Task: estimate the LAK result for Al4Ti8CN3 (space group P-3m1, no. 164) (+2% biaxial strain in the (0001) plane).
Answer: D(E) averaged from about 0.4 eV below to about 0.4 eV above E_F 0.422 states/eV per atom

Q: What does r2SCAN give for Zr5Hf2N7 (space group C2/m, no. 12) (C2/m order with 38% unlike pairs)?
A: The D(E) averaged from about 0.4 eV below to about 0.4 eV above E_F is 0.308 states/eV per atom.

Q: What does LDA+U give for La2Ba2CuO6 (space group I4/mmm) (remark: doubtful)?
A: The D(E) averaged from about 0.4 eV below to about 0.4 eV above E_F is 0.097 states/eV per atom.

Q: What does PBEsol give for Pd2PtFe9 (space group P4/mmm, no. 123) (+1% biaxial strain in the (001) plane)?
A: The D(E) averaged from about 0.4 eV below to about 0.4 eV above E_F is 1.136 states/eV per atom, the DOS spin polarization near E_F is -46.46 %, the maximum spin magnetic moment on a single atom is 2.684 Bohr magnetons, the energy relative to the unstrained structure is 0.392 meV atom⁻¹ and the mean biaxial stress (tension positive) is 0.414 GPa.

Q: What does r2SCAN give for Ru2MoTiSi2 (space group Pmc21, no. 26) (on the lattice of TiMoCo2Si2)?
A: The D(E) averaged from about 0.4 eV below to about 0.4 eV above E_F is 0.647 states/eV per atom.

Q: What does rSCAN give for Al12CuAgIr2 (space group P3m1, no. 156)?
A: The D(E) averaged from about 0.4 eV below to about 0.4 eV above E_F is 0.284 states/eV per atom.

Q: What does PBE+D3(BJ) give for ordered CaMg1.75Zn0.25 (space group Amm2, no. 38) (-1% biaxial strain in the (001) plane)?
A: The D(E) averaged from about 0.4 eV below to about 0.4 eV above E_F is 0.651 states/eV per atom.

Q: What does PBEsol give for WTiO4 (space group Pnc2)?
A: The D(E) averaged from about 0.4 eV below to about 0.4 eV above E_F is 0.638 states/eV per atom.